{"compound": "K2AgCl3", "space_group": "Imm2, No. 44", "method": "r²SCAN+rVV10", "volume per atom [Å³ per atom]": 26.6}
{"compound": "Al(SCN)S", "space_group": "C2/m", "method": "r²SCAN+rVV10", "magnetic moment [μB/atom]": 0.00}
{"compound": "LiGaH4", "space_group": "I-4, No. 82", "method": "r²SCAN+rVV10", "energy above the convex hull of competing phases [meV atom⁻¹]": 34}
{"compound": "LiCaTl", "space_group": "P-6m2, No. 187", "method": "DFT (r2SCAN)", "lowest principal plasma energy [eV]": 3.33, "solar absorptance αs (flat surface) [%]": 36, "LSPR quality factor −ε′/ε″ (λ = 300 nm)": 0.38, "R(300 nm) [%]": 44, "T_vis (daylight, 10 nm thick film) [%]": 42}